DFT results

## first saddle point for aqueous F⁻ etching of the Si-N bond of Si(OH)3-NHSi(NH2)3, modelling silicon nitride, 3 further explicit waters, etchant at 1 mol/L, associative path; at this point: Si-F forms
B3LYP-D4/C-PCM results
Si-N distance (bond to the leaving group): 1.726 Å
magnitude of the imaginary frequency: 164 cm-1
Si-F distance (forming bond): 2.182 Å
angle between the forming bond and the bond to the leaving group: 82 degrees

## SiF3-NHBH2 + H3O⁺ (aq), TS3 of acid hydrolysis of Si-N, SiBN cluster model, 3 further explicit waters, etchant at 1 mol/L, associative path; at this point: H transfer
B3LYP-D4/C-PCM results
Si-N distance (bond to the leaving group): 1.849 Å
magnitude of the imaginary frequency: 961 cm-1

## second TS in the aqueous Si-N bond-breaking reaction between H3PO4 and the SiF3-N(CH3)SiH3 cluster model of SiCN, 3 further explicit waters, etchant at 1 mol/L, associative path; at this point: H transfer
B3LYP-D4/C-PCM results
Si-N distance (bond to the leaving group): 1.799 Å
magnitude of the imaginary frequency: 987 cm-1